{"compound": "AuAg4", "system": "film with its surfaces parallel to the (001) planes, approximately 10 Å thick, {100} in cubic notation, with copper replacing the outermost silver", "method": "HSE12+SOC", "electronic density of states near the Fermi level (within about 0.2 eV) [states/eV per atom]": 0.207}